According to optB88-vdW//rev-vdW-DF2, Ta(CH3NCH2)(ads) on TaSi2(10-12) with Si termination (remark: the same calculation in rev-vdW-DF2 missed its lab check) has a reaction energy to form it from solid tantalum and gaseous CH4, NH3 and H2 of 1.31 eV.

At the HISS level, nitrogen incorporated in place of oxygen in an amorphous oxide of In, Ga and Zn in the atomic ratio 2:1:1 (threefold O site in the pristine host with Ga at 1.87 Å and In at 2.10 and 2.25 Å, E_F = E_C, ½N2 and ½O2 as references) (remark: a learned potential made the glass; not checked against measurements, and a related check on crystals missed; one site in one model) shows a formation energy in charge state +1 of 5.56 eV and a formation energy in charge state -1 of 3.64 eV.

At the r2SCAN+rVV10//rev-vdW-DF2 level, cyclo[C(C(CH2)2)CCHC(CH3)CHCH] adsorbed on Ru(10-15) (remark: the same calculation in rev-vdW-DF2 missed its lab check) shows a formation energy referenced to gas-phase CH4 and H2 of 7.54 eV.

At the DD-PBE0 level, nitrogen incorporated in place of oxygen in an amorphous oxide of In, Ga and Zn in the atomic ratio 1:1:2 (host O site with Ga/Zn/In/Zn neighbours originally at 1.90/2.08/2.09/2.25 Å, E_F at CB minimum, w.r.t. ½N2 and ½O2) (remark: a learned potential made the glass; not checked against measurements, and a related check on crystals missed; one site in one model) shows a formation energy in charge state +1 of 6.57 eV and a formation energy in charge state -1 of 2.71 eV.

According to rev-vdW-DF2, CH2C/C49-TiSi2(021) (Si-terminated, a < c < b) (remark: this method missed its lab check) has a formation energy referenced to gas-phase CH4 and H2 of 2.17 eV.

At the DFT-r2SCAN level, self-trapped holes (a peroxide at charge +2) in amorphous In-Ga oxide (In:Ga = 1:2) (on atoms within a few Å of an O site at the top of the valence band, originally bonded to Ga at 1.87 Å, In at 2.02 Å, In at 2.05 Å, Fermi level at the conduction band minimum, against the perfect film) (remark: a learned potential made the glass; not checked against measurements, and a related check on crystals missed; one site in one model) shows a formation energy in charge state +2 of 2.63 eV.

According to rev-vdW-DF2, CH3C(CH3)NC on the Ni/Si-terminated NiSi(111) surface at an initial Si adatom coverage of 13.0 nm⁻² (surface cell area 1.16 nm²) (remark: this method missed its lab check on clean surfaces) has a formation energy (gas-phase references: CH4, NH3, H2) of 4.33 eV and a coverage-induced change in adsorption energy from the clean surface (positive if weaker) of 0.70 eV.

According to r2SCAN+rVV10//rev-vdW-DF2, CCCC adsorbed on Ir(111) (remark: the same calculation in rev-vdW-DF2 missed its lab check) has a formation energy referenced to gas-phase CH4 and H2 of 7.85 eV.

According to HISS, interstitial O in amorphous In-Ga-Zn-O with an In:Ga:Zn atomic ratio of 5:1:6 (at a site where it rests at charge 0 as a peroxide ion, with O bonded to In at 2.24 Å, In at 2.31 Å, Zn at 2.42 Å, and O bonded to In at 2.20 Å, In at 2.31 Å, In at 2.35 Å, Fermi level at the conduction band minimum, against ½O2) (remark: a learned potential made the glass; not checked against measurements, and a related check on crystals missed; one site in one model) has a formation energy in charge state 0 of 0.06 eV and a formation energy in charge state -2 of -1.77 eV.

According to DFT-r2SCAN, substitutional Cl at the O site in amorphous InGaZnO4 (threefold O site in the pristine host with Ga at 1.83 Å and Zn at 1.93 and 1.96 Å, E_F = E_C, ½Cl2 and ½O2 as references) (remark: a learned potential made the glass; not checked against measurements; one site in one model) has a formation energy in charge state +1 of 0.69 eV.

According to DFT-r2SCAN, substitutional F on the O site in amorphous In-Zn-O (In:Zn = 1:2) (threefold O site in the pristine host with Zn at 1.88 Å and In at 2.03 and 2.05 Å, E_F = E_C, ½F2 and ½O2 as references) (remark: a learned potential made the glass; not checked against measurements; one site in one model) has a formation energy in charge state +1 of -1.11 eV.

According to optB88-vdW//rev-vdW-DF2, the MoO2(CH3)Br adsorbate on Mo(321) (remark: the same calculation in rev-vdW-DF2 missed its lab check; some starts fell apart, so it may be short-lived) has a formation energy w.r.t. Mo(s) + HBr(g) + CH4(g) + H2O(g) + H2(g) of -4.95 eV.

According to HISS, missing N atom near the interface of a SiO2 film on GaN(1-100) (1.8 Å into the GaN from interface 2, at a site bonded to 4 Ga, Fermi level at the VBM of GaN, against N2 molecules) (remark: one site in one model; not converged with the cell's size; not checked against measurements) has a defect formation energy in charge state -2 of 12.89 eV.

At the r2SCAN+rVV10//rev-vdW-DF2 level, SiH3SiHSiH3(ads) on NiSi2(111) with Si termination (remark: the same calculation in rev-vdW-DF2 missed its lab check) shows a formation energy referenced to gas-phase SiH4 and H2 of -0.90 eV.

At the r2SCAN+rVV10//rev-vdW-DF2 level, SiOC(CH3)(CHC(CH3)(O)) adsorbed on Si-terminated MnP-type RhSi(011) (axes b < a < c) (remark: the same calculation in rev-vdW-DF2 missed its lab check) shows an E_f (vs. CH4(g), H2O(g), SiH4(g), H2(g)) of 3.49 eV.

According to r2SCAN+rVV10//rev-vdW-DF2, C2H5 adsorbed on the Al-terminated RuAl(100) surface precovered with 9.3 Al atoms/nm² (surface cell area 1.07 nm²) (remark: the same calculation in rev-vdW-DF2 missed its lab check on clean surfaces) has a formation energy referenced to gas-phase CH4 and H2 of 0.88 eV and a coverage-induced change in adsorption energy from the clean surface (positive if weaker) of -0.08 eV.

According to DFT-HSE06, O interstitial defect in amorphous In2O3 (at a site where it rests at charge 0 as a peroxide ion, with O bonded to In at 2.24 Å, In at 2.37 Å, In at 2.47 Å, and O bonded to In at 2.28 Å, In at 2.29 Å, In at 2.31 Å, Fermi level at the conduction band minimum, against ½O2) (remark: a learned potential made the glass; not checked against measurements, and a related check on crystals missed; a single hole may be bound too weakly; one site in one model) has a formation energy in charge state -1 of 0.52 eV.

According to HISS, C on Si's site near the interface of SiO2 on the polar faces of 4H-SiC (0.8 Å into the 4H-SiC from interface 1, the Si face, (0001), of 4H-SiC against SiO2, at a site bonded to 3 C + 1 O, Fermi level at the VBM of 4H-SiC, against graphite and Si) (remark: one site in one model; includes a wider rearrangement of the stack; its depth differs with its charge; not checked against measurements) has a defect formation energy in charge state +1 of 4.56 eV.

At the HISS level, interstitial O in the HfO2/Si(001) interface region (3.5 Å into the Si from interface 1, the upper (001) face of Si against HfO2, bonded to 2 Si at charge 0, Fermi level at the VBM of Si, against O2 molecules) (remark: one site in one model; not converged with the cell's size; not checked against measurements) shows a defect formation energy in charge state 0 of -3.29 eV.

At the DFT-HSE06 level, the +2 charge state of the peroxide created when holes self-trap in amorphous 2:1:2 In-Ga-Zn oxide (avg. of sites at the VB top, E_F at the CB bottom, vs. perfect film) (remark: a learned potential made the glass; not checked against measurements, and a related check on crystals missed) shows a formation energy in charge state +2 of 3.02 eV.

According to DD-PBE0, N on O's site in amorphous In-Zn oxide (In:Zn = 1:3) (at an O site originally bonded to Zn at 1.96 Å, Zn at 1.96 Å, Zn at 1.99 Å, In at 2.18 Å, Fermi level at the conduction band minimum, against ½N2 and ½O2) (remark: a learned potential made the glass; not checked against measurements, and a related check on crystals missed; one site in one model; may include the glass's own relaxation) has a formation energy in charge state +1 of 5.92 eV and a formation energy in charge state -1 of 4.03 eV.

At the HSE06 (relaxed in HSE06) level, oxygen interstitial defect in a-Ga-Zn-O, Ga/Zn = 5/1 (site that forms a peroxide in charge state 0, with O–Ga bond lengths of 2.06 and 2.07 Å for one O and 1.93 and 2.06 Å for the other, E_F at the CBM, referenced to ½O2) (remark: a learned potential made the glass; not checked against measurements, and a related check on crystals missed; one site in one model) shows a formation energy in charge state 0 of 0.72 eV, a formation energy in charge state -1 of -0.37 eV and a formation energy in charge state -2 of -2.63 eV.

According to optB88-vdW//rev-vdW-DF2, the CH3NC(CH3)NCH adsorbate on Co(0001) (remark: the same calculation in rev-vdW-DF2 missed its lab check) has a formation energy (gas-phase references: CH4, NH3, H2) of 3.88 eV.

According to r2SCAN+rVV10//rev-vdW-DF2, H/MoSi2(112) (tetragonal, Si termination, F precoverage 14.5 nm⁻²) (surface cell area 1.24 nm²) (remark: the same calculation in rev-vdW-DF2 missed its lab check on clean surfaces; the surface itself rearranges; the layer has a lower arrangement that the search missed; may include a further rebuilding of the surface) has a H2(g)-referenced formation energy of -0.36 eV and a coverage-induced change in adsorption energy from the clean surface (positive if weaker) of 0.27 eV.

At the DFT-HSE06 level, amorphous In-Zn-O (In:Zn = 5:1) containing one interstitial N2 molecule (next to a cavity, relaxed structure at charge 0: N2 molecule bound to In through one N at 2.61 Å, other N not metal-bound, E_F at CBM, vs. N2(g)) (remark: a learned potential made the glass; not checked against measurements; without dispersion; one site in one model) shows a formation energy in charge state 0 of 1.24 eV.

According to rev-vdW-DF2, Ta(N(CH3)2)4(NH3) adsorbed on N-terminated ε-TaN(10-11) (remark: this method missed its lab check; some starts fell apart, so it may be short-lived) has a reaction energy to form it from solid tantalum and gaseous CH4, NH3 and H2 of 3.33 eV.

At the rev-vdW-DF2 level, the SiHCH3 adsorbate on Ni(111) (remark: this method missed its lab check) shows a formation energy (gas-phase references: CH4, SiH4, H2) of -1.37 eV.

At the rev-vdW-DF2 level, MoN(CO)3 bound to the (001) face of β-Mo2N terminated by both molybdenum and nitrogen (remark: this method missed its lab check) shows a formation energy w.r.t. Mo(s) + CH4(g) + H2O(g) + NH3(g) + H2(g) of 3.71 eV.

According to RPBE//rev-vdW-DF2, CoSi(100) slab, Co/Si-terminated, with adsorbed atomic O (remark: the same calculation in rev-vdW-DF2 missed its lab check) has a formation energy referenced to gas-phase H2O and H2 of -0.04 eV.

According to DFT-HSE06, chlorine incorporated in place of oxygen in an amorphous oxide of In, Ga and Zn in the atomic ratio 4:2:3 (averaged over sites, Fermi level at E_C, chemical potentials from ½Cl2 and ½O2) (remark: a learned potential made the glass; not checked against measurements) has a formation energy in charge state +1 of 1.72 eV.

According to DD-PBE0, fluorine incorporated in place of oxygen in an amorphous oxide of In, Ga and Zn in the atomic ratio 3:2:1 (at an O site with original bond lengths of 1.85 and 1.88 Å (Ga–O) and 2.20 Å (In–O), E_F at the CBM, relative to ½F2 and ½O2) (remark: a learned potential made the glass; not checked against measurements; one site in one model) has a formation energy in charge state +1 of -0.38 eV and a formation energy in charge state -1 of 1.15 eV.

According to DFT-HSE06, near-interfacial H_i defect in an a-Al2O3/a-SiO2 stack (3.6 Å from interface 2 in a-SiO2, bonded to 1 O for q = +1 and to 1 Si for q = -1, E_F at the VBM of a-Al2O3, relative to H2 molecules) (remark: one site in one model; a lower state of another sort isn't counted; not checked against measurements) has a defect formation energy in charge state 0 of 2.28 eV.